First-principles data

Compound; Symmetry; System; Theory; Remark; Result
HI/Mo(110) with 2.3 EtCp nm⁻² preadsorbed; -; 1.75 nm² cell; optB88-vdW//rev-vdW-DF2; "the same calculation in rev-vdW-DF2 missed its lab check on clean surfaces; an adsorbed state may be short-lived; only a state on top of the layer, and a chemisorbed one may have been missed"; Ead (negative = bound) -0.37 eV
bilayer of H-WSeTe (Te-W-Se from the bottom) on H-WSeTe (Se-W-Te from the bottom) midway between AbA BcB and AbA CaC stacking; -; sites lettered from the bottom, anions in capitals; HSE06-D3(BJ) on r2SCAN+rVV10 geometries; "not checked against measurements; sensitive to the layer spacing, which this method didn't relax"; total energy minus that of the AbA BcB stacking sequence 35.67 meV per unit cell
amorphous In-Ga-Zn oxide (In:Ga:Zn = 1:1:4); -; "O atom (bonded to 1 Ga and 3 Zn; 3.91 Å from the defect) at interstitial H (charge +1; as a hydroxyl; nearest metals Zn at 2.3 Å, Ga at 2.4 Å, Zn at 2.5 Å, Ga at 2.6 Å and Zn at 3.1 Å)"; r²SCAN; "such values missed their lab check; a learned potential made the glass; includes a lasting rearrangement of the glass"; "C_Q(¹⁷O) 2.86 MHz; electric field gradient asymmetry parameter 0.24"
gold; Fm-3m, cubic; Ca diffusion via vacancies, on Au's site, paired with a vacancy of Au; optB86b-vdW on r2SCAN geometries; not checked against measurements; "migration energy for three-dimensional diffusion 0.47 eV; E_saddle,max (solute hops) − E_min (solute–vacancy pair) 0.36 eV; vacancy–solute binding energy, positive for attraction 0.07 eV"
nickel monoaluminide; Pm-3m, cubic; randomly distributed substitutional Ru on Ni sites, 6.1 per 100 lattice sites, or 12% of the Ni sites; GGA-PBEsol; -; "shortest Ru–Ru distance 2.93 angstrom; shortest Ru–Ni distance 2.81 angstrom; shortest Ru–Al distance 2.48 angstrom; shortest Ni–Ni distance 2.79 angstrom; shortest Ni–Al distance 2.42 angstrom; shortest Al–Al distance 2.78 angstrom"
amorphous ternary oxide containing indium and zinc in a mole ratio of 1 to 2; -; "O atom (bonded to 2 In and 2 Zn; 3.10 Å from the defect) at interstitial H (charge +1; as a hydroxyl; nearest metals Zn at 2.5 Å, Zn at 2.6 Å, Zn at 2.6 Å, Zn at 2.7 Å and Zn at 2.9 Å)"; LAK on r2SCAN geometries; "such values missed their lab check; a learned potential made the glass"; C_Q(¹⁷O) 1.44 MHz
monoclinic zirconia; P21/c, monoclinic; complex formed by Zr-site Sr and an O vacancy, charge -1, spin 1/2, on the O site with 3 Zr at a mean 2.09 Å, about C1 symmetry, nucleus: Zr with 6 O at 2.07 to 2.18 Å, with the most spin; PBEsol on HSE06 geometries; "hardly checked against measurements for such a metal; the orbital term is left out, and may be large; the isotropic part lacks core polarization"; ⁹¹Zr dipolar hyperfine term T (A∥ = a_iso + 2T) -14.8 MHz
oxygen-doped silicon (Fd-3m) with a substitutional dopant concentration of 3.9×10²⁰ cm⁻³ (0.781 at.%); -; periodic array of neutral dopants, at the undoped r2SCAN lattice, site symmetry mm2, no spin-orbit coupling; r²SCAN; not checked against measurements; electron–dopant scattering potential (rms matrix element × cell volume) for states 0.58 Å⁻¹ apart and 0.04 eV from the band edge 70 eV Å³
added nickel atom in amorphous SiO2 of normal density made by bond switching; -; Fermi level at mid-gap; DD-PBE0 on r2SCAN geometries; "not checked against measurements; the glass is a bond-switching model"; equilibrium charge state 1 e
O interstitial defect in amorphous InGaZnO4, cooling rate = 3 K/ps; -; at a site where it rests at charge 0 as a peroxide ion, with O bonded to Ga at 2.01 Å, In at 2.19 Å, In at 2.30 Å, and O bonded to Zn at 1.96 Å, In at 2.42 Å; HISS; "a learned potential made the glass; not checked against measurements, and a related check on crystals missed; a single hole may be bound too weakly; one site in one model"; "Ec − ε(0/-) 0.91 eV; Ec − ε(-/2-) 1.46 eV; ε(0/-) − Ev 2.65 eV; ε(-/2-) − Ev 2.10 eV"
a 4-atom Sb cluster on bare β-Si3N4(0001); -; lowest form found, unreacted with the surface; HSE06+D3(BJ)//r2SCAN+rVV10; "the same calculation in r2SCAN+rVV10 missed its lab check; the surface is metastable, as it has a lower form"; "Eb = [n E_adatom/slab − E_cluster/slab − (n − 1) E_slab]/n 0.99 eV; cluster binding energy per atom with respect to atoms in vacuum (> 0 if bound) 4.23 eV; energy required to break up into separate 2- and 2-atom clusters on the surface 0.92 eV"
diffusion of the interstitial H along the coincidence interface of tetragonal MoSi2(110) with TiN(001); -; matched at 6:12 surface cells, rotated by 1.7°, TiN strained by 2.7% and -3.8%; GGA-PBEsol; "the same calculation in r2SCAN missed its lab check; an idealized interface"; E_segr vs the same defect in bulk MoSi2 (<0 = bound) -0.95 eV